Sb2TeSe2 (R3m), temperature: 600, bands: hse06, carriers: electrons, doping: 19 by AMSET without the carriers' screening of phonons (r2SCAN's bands fitted to HSE06's, with spin-orbit coupling) => inverse electron lifetime due to polar phonons in the impurity-free crystal at 600 K 70.2 per ps, thermoelectric power from AMSET for 10¹⁹ electrons/cm³ at 600 K -195 uV/K